Computed values

At the DFT-r2SCAN level, hexagonal Ni2PdCu6 (P-6m2, no. 187) shows a crystallographic density Dx of 9.43 g/cc.

At the DFT-r2SCAN level, orthorhombic Cm2Ni2Cu (Immm, no. 71) shows a ΔHf of -0.29 eV atom⁻¹.

According to DFT-r2SCAN, LaZn3 (R-3m) has an unscreened intraband plasma energy of 4.24 eV, a smallest principal value of unscreened ħω_p of 4.02 eV, a lowest plasmon energy ħω_pl of 12.19 eV, a −ε′/ε″ (633 nm) of 0.39, an opaque-surface solar absorptance α_sol of 33 % and a T_lum (film thickness 10 nm) of 19 %.

At the DFT-r2SCAN level, Hf5GaSb3 (P63/mcm) shows a resistivity × MFP, worst axis of 40.2 ×10⁻¹⁶ Ω m².

According to DFT-r2SCAN, trigonal BaLaAu2Zn2 (P-3m1, no. 164) has a number of 5d electrons per gold atom in filled states of 9.7, an occupied Au 5d band centre relative to EF of -4.85 eV, a number of 3d electrons per zinc atom in filled states of 10 and an occupied Zn 3d band centre relative to EF of -7.54 eV.

According to DFT-HSE06, monoclinic Ag3F8 (P21/c, no. 14) has a calculated band gap Eg of 2.49 eV.

According to r2SCAN+rVV10, orthorhombic CsAgPuS3 (Cmcm, no. 63) has a site-resolved magnetic moment (Ag) of -0.05 Bohr magnetons and a site-resolved magnetic moment (Pu) of 4.12 Bohr magnetons.

According to DFT-r2SCAN, orthorhombic Li3Sr2NbN4 (Pnnm, no. 58) has a ∂Eg/∂p of -2.6 meV/GPa, a calculated band-gap deformation potential dE_g/d ln V of 0.24 eV, a calculated slope of the minimum direct gap vs. ln(V/V0) of 0.23 eV and an inverse volume compressibility of 91.5 GPa.

According to r2SCAN with spin–orbit coupling, C13H21NO2 (P-1) has a spin splitting of the valence band of 0.00 meV, a coefficient α of the SOC-induced valence-band spin splitting of 0.00 eV Å, a conduction-electron spin splitting of 0.00 meV and a k-linear conduction-band spin-splitting coefficient of 0.00 eV Å.

According to r2SCAN+rVV10, C17H18N2S2 (P-1) has an average atomic basin volume of carbon from Bader analysis of 10.3 Å3, an average atomic basin volume of hydrogen from Bader analysis of 6.6 Å3, an average atomic basin volume of nitrogen from Bader analysis of 13.6 Å3 and an average atomic basin volume of sulfur from Bader analysis of 25.0 Å3.

According to DFT-r2SCAN, rhombohedral Sr2ZnPtO6 (R-3, no. 148) has a site-resolved magnetic moment (Pt) of 0.59 Bohr magnetons and a site-resolved magnetic moment (O) of 0.19 Bohr magnetons.

According to DFT-r2SCAN, tetragonal ZrTaAl6 (P4/mmm, no. 123) (remark: metallic, and in good metals electrons carry most of the heat) has a Pugh's ductility index (B/G) of 1.18, a longitudinal speed of sound of 6.98 km/s, a transverse elastic wave velocity vt of 4.40 km/s, an average speed of sound of 4.84 km/s, a Debye temperature θD of 566 K and a glass limit of κ_lat of 1.4 W/(m K).

At the r2SCAN shifted to the HSE06 gap level, orthorhombic LiAg2CuCl4 (Pmn21, no. 31) shows a RI (long-wavelength limit) of 1.81, an electronic contribution to the dielectric constant of 3.28, an optical constant n at 589 nm of 1.86, a long-wavelength Δn of 0.032, a birefringence at a wavelength of 589 nm of 0.039 and an Abbe no. of 18.

According to DFT-r2SCAN, cubic Er6Mn23 (Fm-3m, no. 225) has a second-order elastic constant C11 of 151 GPa, a second-order elastic constant C12 of 29.8 GPa and a second-order elastic constant C44 of 64.6 GPa.

According to DFT-r2SCAN, KLaSiO4 (Pnma) has an electron effective mass me* along the b direction of 6.9 m0, a me*[001] of 7.8 m0 and an electron effective mass along [100] of 28 m0.

According to DFT-r2SCAN, hexagonal MoCuP2 (P63/mmc, no. 194) has an abs(CQ) for Cu of 12.7 MHz, a Cu NQR frequency ν_NQR (highest line) of 6.33 MHz, a principal EFG component Vzz at the P site of 1.17 ×10²¹ V/m² and an EFG asymmetry (P) of 0.00.